Calculated properties

r2SCAN predicts that ZnBa2O2Te (space group P4/mmm, tetragonal) has a formation energy of -2.13 eV/atom.

HSE06 predicts that AlIn2NaF6 (space group Fm-3m, cubic) has a calculated band gap of 4.23 eV.

rev-vdW-DF2 predicts that MgGa2 (space group P63/mmc) has a density of 4.75 g/cm³, an energy above competing phases of 0 meV/atom and a states at Fermi level of 0.29 per eV per atom.

phonons alone in PBEsol, at 300 K predicts that NiLa (space group Cmcm, orthorhombic) has a mean free path of electrons at 300 K of 3.5 nm.

PBE gives InPtV (space group F-43m, cubic) a formation energy of -0.20 eV/atom.

PBE gives Re2VB4 (space group Immm, orthorhombic) a formation energy of -0.40 eV/atom.

r²SCAN+rVV10 gives Mg3SnO (space group Pm-3m) a calculated band gap of 0.00 eV.

r²SCAN+rVV10 gives CaGeP2S6 (space group Pc) a static dielectric constant of 15.9.